DFT results

Formula; Case; Functional; Remark; Result
HfO2 (amorphous); one He atom, diffusion bottleneck of a single cell, in an Hf4O4 ring, centered 1.38 Å from the closest atom of the guest-free glass, closest contact d(He–O) = 1.94 Å; transition-state theory on r2SCAN+rVV10; "not checked against measurements; a learned potential made the glass; bonds of the glass change; uncertain by an order of magnitude or more; a real film may be far more permeable"; "log10 of the permeability in mol/(m s Pa) (that cell's, dilute gas, 25 °C) -52.5; log10 of the permeability in mol/(m s Pa) (that cell's, dilute gas, 200 °C) -38.0; log10 of the permeability in mol/(m s Pa) (that cell's, dilute gas, 400 °C) -30.8"
gas-phase oxidative addition Ru(cymene) + H2 → RuH2(cymene); cymene: p-cymene; ωB97M-V//ωB97X-D3(BJ) (ωB97X-V for some structures); this method missed its lab check on transition metals' reaction enthalpies; "reaction enthalpy at 298 K -138.6 kJ/mol; Gibbs energy of reaction at 100 °C and 1 bar -89.1 kJ/mol; Gibbs energy of reaction at 200 °C and 1 bar -75.3 kJ/mol; Gibbs energy of reaction at 300 °C and 1 bar -61.4 kJ/mol; Gibbs energy of reaction at 400 °C and 1 bar -47.4 kJ/mol"
amorphous indium gallium zinc oxide with an atomic ratio of In:Ga:Zn = 1:1:2; "O atom (neighbours Ga at 1.85 Å (which has 4 O), Ga at 1.86 Å (3 O), In at 2.13 Å (6 O); 2.84 Å from the defect) at an O vacancy (charge +1; the missing O was bonded to 1 Ga and 3 Zn; nearest metals Ga at 1.6 Å, Zn at 2.0 Å, Zn at 2.1 Å, Zn at 2.3 Å and Zn at 3.3 Å)"; LAK on r2SCAN geometries; "not checked against measurements; a learned potential made the glass; this form is never the stable one in HSE06"; "isotropic ¹⁷O hyperfine coupling -36.9 MHz; principal ¹⁷O hyperfine value (smallest in size) -27.6 MHz; principal ¹⁷O hyperfine value (middle in size) -27.7 MHz; principal ¹⁷O hyperfine value (largest in size) -55.4 MHz"
a shorted capacitor of polar (Pca21) Hf0.5Zr0.5O2 (001) between SrO-ended SrVO3(001) electrodes; 8 cation planes thick, ordered alloy, cubic perovskite SrVO3 strained to fit the film, abrupt single-domain model, polarization counted from cubic fluorite, at the interface that the polarization points toward; r2SCAN+rVV10; "not checked against measurements; the electrode is strained by up to 6.8%"; "areal density of contacts from the film's Hf to the electrode's O 3.8 per nm²; shortest length of contacts from the film's Hf to the electrode's O 2.04 Å; mean length of contacts from the film's Hf to the electrode's O 2.04 Å; areal density of contacts from the film's Zr to the electrode's O 3.8 per nm²; shortest length of contacts from the film's Zr to the electrode's O 2.06 Å; mean length of contacts from the film's Zr to the electrode's O 2.06 Å"